Calculated properties

| crystal | space group | system | functional | remark | result |
|---|---|---|---|---|---|
| baddeleyite-type HfO2 | - | vacancy–Ca complex (V_O–Ca_Hf), charge 0, on the O site with 3 Hf at 2.04 to 2.14 Å, atom: O with 2 Hf at 1.97 to 2.06 Å and 1 Ca at 2.19 Å, 2.2 Å from the defect | r2SCAN ΔSCF | such values missed their lab check | core-level O 1s binding-energy shift (relative to the same site in the perfect crystal) -0.66 eV; core-level O 1s binding-energy shift (relative to the mean over O's sites in the perfect crystal) -0.91 eV; initial-state part of the O 1s shift (relative to the same site in the perfect crystal) -0.67 eV; final-state (screening) part of the O 1s shift (relative to the same site in the perfect crystal) 0.01 eV |
| amorphous Ga2O3 | - | O atom (of a hydroxyl; neighbours Ga at 1.92 Å (which has 5 O), Ga at 1.96 Å (3 O); H at 0.976 Å; 0.98 Å from the defect) at interstitial H (charge -1; as a hydroxyl; nearest metals Ga at 2.4 Å, Ga at 2.5 Å, Ga at 2.7 Å, Ga at 2.9 Å and Ga at 3.2 Å) | LAK ΔSCF on r2SCAN geometries | a learned potential made the glass; metals trap two of the electrons; includes a lasting rearrangement of the glass; without the cell's charged background, about 0.2 eV higher per unit of positive charge | core-level O 1s binding-energy shift (relative to its element's mean in the defect-free film) 1.17 eV |
| hexagonal La2O3 | P-3m1 | F on O's site next to Ge on La's site, charge 0, on the O site with 4 La at 2.37 to 2.45 Å, atom: O with 1 Ge at 2.06 Å and 5 La at 2.63 to 2.90 Å, 2.1 Å from the defect | r2SCAN ΔSCF | such values missed their lab check | core-level O 1s binding-energy shift (relative to the same site in the perfect crystal) 0.62 eV; core-level O 1s binding-energy shift (relative to the mean over O's sites in the perfect crystal) 0.36 eV; initial-state part of the O 1s shift (relative to the same site in the perfect crystal) 0.58 eV; final-state (screening) part of the O 1s shift (relative to the same site in the perfect crystal) 0.04 eV |
| amorphous In-Zn mixed oxide with a molar In-to-Zn ratio of 2:1 | - | O atom (of a hydroxyl; neighbours Zn at 2.12 Å (which has 4 O), In at 2.17 Å (6 O), In at 2.30 Å (6 O); H at 0.979 Å; 0.98 Å from the defect) at interstitial H (charge -1; as a hydroxyl; nearest metals Zn at 2.5 Å, In at 2.5 Å, Zn at 2.5 Å, In at 2.9 Å and Zn at 3.1 Å) | r2SCAN ΔSCF | a learned potential made the glass; it may ionize in a larger cell; metals trap two of the electrons, and in HSE06 such forms are almost never as stable as charge +1; without the cell's charged background, about 0.2 eV higher per unit of positive charge | core-level O 1s binding-energy shift (relative to its element's mean in the defect-free film) 1.34 eV |
| amorphous ZrO2 on an amorphous SiO2 substrate | - | O atom (bonded to 1 Si at 1.64 Å and 2 Zr at 2.13 to 2.23 Å; 4.9 Å from the defect's centre; 0.1 Å into the amorphous ZrO2 from the interface) at an O vacancy (charge +1; spin moment 1 μB; 2.8 Å into the amorphous ZrO2 from the interface) in a stack | HSE06 ΔSCF | atoms' shifts narrowly missed their lab check; one small model of the interface; the mean of any spin-split line; includes a wider rearrangement of the stack; atoms move off their sites | core-level O 1s binding-energy shift (relative to the mean line inside the amorphous ZrO2 without the defect) 1.01 eV |
| amorphous InGaZnO4 with a surface OH density of 6.9 nm⁻² | - | O atom (in C2H6GaO; bonded to H and Ga, and to Ga of the surface; donating an H bond to O) of the adsorbed product of the step O-GaEt2* + H2O → O-GaEt(OH)* + C2H6 (earlier: GaEt3 binds at O-H and loses Et as C2H6), surface concentration Γ = 0.86 nm⁻² | HSE06 ΔSCF on r2SCAN+rVV10 geometries | not checked against measurements; one small patch, and a learned potential made the glass; the surface is metastable, as it has a lower form; the product may have lower forms | core-level O 1s binding-energy shift (relative to O bonded to 2 H in gaseous H2O) -3.60 eV |
| Si(100)-(2×1) with every dimer capped by one NH2 and one H, the NH2 groups aligned on one side of the row | - | O atom (in O2Ru; bonded to Ru, and to Si of the surface) of reacted RuO4 (split into ORu (on Si) and 3 × O (on Si)), surface concentration Γ = 0.85 nm⁻² | r2SCAN ΔSCF on r2SCAN+rVV10 geometries | not checked against measurements; other products may be lower | core-level O 1s binding-energy shift (relative to O bonded to Ru in gaseous RuO4) -5.68 eV; initial-state part of the O 1s shift (relative to O bonded to Ru in gaseous RuO4) -3.70 eV; final-state (screening) part of the O 1s shift (relative to O bonded to Ru in gaseous RuO4) -1.98 eV |
| 4H-SiC(0001)/Al2O3 interface structure | - | O atom (bonded to 1 H at 0.97 Å, 1 Si at 1.73 Å and 1 Al at 1.93 Å; bonded to the added H; 0.8 Å into the amorphous Al2O3 from the interface at the Si face (0001) of 4H-SiC) at interstitial H (charge +1; 1.2 Å into the amorphous Al2O3 from the interface at the Si face (0001) of 4H-SiC) in a stack | PBEsol ΔSCF on HSE06 geometries | atoms' shifts narrowly missed their lab check; one small model of the interface | core-level O 1s binding-energy shift (relative to the mean line inside the amorphous Al2O3 without the defect) 1.65 eV; initial-state part of the O 1s shift (relative to the mean line inside the amorphous Al2O3 without the defect) 1.56 eV; final-state (screening) part of the O 1s shift (relative to the mean line inside the amorphous Al2O3 without the defect) 0.09 eV |